Compound	Symmetry	Functional	Remark	Formation energy [eV per atom]
PtCu	Pm-3m	DFT-HSE06	-	-0.14
AuCu2PS4	I-42m	DFT-PBEsol	-	-0.22
In$_2$Ga$_3$AlAs$_6$	P3m1	DFT-PBEsol	-	-0.26
Cu$_2$In$_2$Te$_3$S	C2	DFT-PBEsol	-	-0.28
Sc$_2$CuGa	P4/mmm	DFT-PBEsol	-	-0.47
Ca$_4$Sn$_2$TeSe$_5$	C2/m	DFT-PBEsol	-	-1.41
LaRuBN	P4/nmm	optPBE-vdW	-	-1.00
KPN2	Fd-3m, no. 227	PBEsol+D3(BJ)	doubtful: it includes the strain energy of another functional's geometry	-0.70
Ta4AlW5	P4/mmm	DFT-r2SCAN	-	-0.04
TiRuNiAl	F-43m	DFT (LDA)	-	-0.68
KNaCu$_2$Se$_2$	P$\bar{3}$m1	PET-OMat-S (machine-learned potential)	-	-0.65
Ag$_2$SnF$_6$	P$\bar{3}$1m	r2SCAN+D3(BJ)-ATM	-	-2.07
Ti6ZnAl	Pm-3	DFT-PBEsol	-	-0.19
ordered W$_{0.5}$Mo$_{0.5}$Al$_5$	P312	DFT-HSE06	-	-0.23
Ru$_4$Al$_3$Si	Pmmm	DFT-r2SCAN	-	-0.75
CaAlGaSe$_4$	Ama2	MACE-MPA-0 (machine-learned potential)	-	-1.11
ZnSiS$_3$	R$\bar{3}$	r2SCAN+D3(BJ)	-	-0.73
CaYPt$_2$	P4/mmm	DFT-r2SCAN	-	-1.16
NiAgTe	P4/nmm	DFT-PBEsol	-	-0.05
NbTiFe	Imma	rMS-RPBEl	doubtful: it relaxed to a cell whose proportions differ from the given one's by over 8%	-0.11
Ta2W2Cu	I4/mmm	DFT-r2SCAN	-	0.06
BaInN	P4/nmm	TM	-	-0.42
W6AlGe	Pm-3	DFT-HSE06	-	0.04
Ba$_2$CrSbO$_6$	Fm$\bar{3}$m	DFT-r2SCAN	-	-2.52
CdIn$_2$SiO$_6$	R$\bar{3}$	SCAN	doubtful: it includes the strain energy of another functional's geometry	-1.96
NbPd$_6$Ga	P4/mmm	DFT (LDA)	doubtful: it includes the strain energy of another functional's geometry	-0.53
YZrBi	P4/nmm	DFT-r2SCAN	-	-0.71
V$_2$Ni$_4$Al$_3$Ga$_3$	I4/mmm	r2SCAN+rVV10	-	-0.45
Ir$_2$ZnGe	P4/mmm	SevenNet-0 (machine-learned potential)	-	-0.20
Ti2GaP	Cmcm	r2SCAN+SOC	doubtful: it includes the strain energy of another functional's geometry	-0.89
Rb2BaCd2O4	C2/m	r2SCAN+rVV10	doubtful: it includes the strain energy of another functional's geometry	-1.66
MgLuPdAg	F-43m	DFT (LDA)	-	-0.55